{"formula": "reaction Mo((CH3)3CN)2Cl2* + AlH3* → Mo((CH3)3CN)2Cl* + AlH3Cl* on Mo(110)", "xc": "RPBE//rev-vdW-DF2", "remark": "a lower path, on which other bonds change too, may exist; the barrier may be far too high, as the path may not begin at the reactant's lowest pose", "E_act vs. separately adsorbed reactants [eV]": 1.10}
{"formula": "step Ru(CH2CHCHCH2)* + O* ⟶ CH2CHCHCH2O* + Ru* on the Ru(10-15) slab", "xc": "r2SCAN+rVV10//rev-vdW-DF2", "remark": "the same calculation in rev-vdW-DF2 missed its lab check; an earlier saddle may be higher", "E_act vs. separately adsorbed reactants [eV]": 2.64}
{"formula": "reaction Rh(CH2CHCH2)(CO)2* + O* → Rh(CH2CHCH)(CO)2* + OH* on the Rh(211) surface", "xc": "optB88-vdW//rev-vdW-DF2", "remark": "the same calculation in rev-vdW-DF2 missed its lab check", "E_act vs. separately adsorbed reactants [eV]": 1.52}
{"formula": "reaction CH3C* + O* → CH2C* + OH* on the Ir(111) surface", "xc": "rev-vdW-DF2", "remark": "this method missed its lab check", "E_act vs. separately adsorbed reactants [eV]": 1.65}